Calculated properties

HfZrCN [R3m], (11-20) surface, 4.9 Å film by DFT (PBEsol) → density of states N(E) averaged over approximately EF ± 0.2 eV 0.393 states/eV per atom
tetragonal Ag2SrSi2(100) slab [I4/mmm, no. 139], d_slab = 6.5 Å by DFT (PBEsol) (remark: doubtful) → density of states N(E) averaged over approximately EF ± 0.2 eV 0.350 states/eV per atom